Computed values

compound	symmetry	theory	theoretical band gap [eV]	observed
MoGe2	P6222, hexagonal	hybrid DFT (HSE06)	0.35	MoGe2 (phase not stated): band gap = 0 eV (metallic, no gap)
Pd3Bi	Pmma, orthorhombic	r²SCAN+rVV10	0.00	-